Computed values

With HSE06, we obtain for BiMg2Na3O6 (space group #12) (remark: doubtful) a calculated largest gap near EF of 3.572 eV.